Calculated properties

## amorphous In-Zn-O with In:Zn = 2:1, H atom (neighbours In at 1.91 Å (which has 5 O), In at 2.02 Å (5 O); nearest O at 2.71 and 2.74 Å) at interstitial H (charge -1; as H on metal; nearest metals In at 1.9 Å, In at 2.0 Å, Zn at 2.9 Å, In at 3.1 Å and In at 3.1 Å)
r²SCAN results
remark: such values missed their lab check, which had only other elements; a learned potential made the glass; usually not the lowest form at this charge
quadrupole coupling C_Q of ²H: 0.054 MHz
field-gradient asymmetry η: 0.10

## decomposition of adsorbed CHOH to adsorbed CH and adsorbed OH on the Rh(100) surface
rev-vdW-DF2 results
C-O distance in the transition state (breaking bond): 1.88 Å
magnitude of the transition state's imaginary frequency (rigid slab): 387 cm-1
net Bader charge on the adsorbate in the transition state: -0.44 e
zero-point correction to the forward barrier: -0.06 eV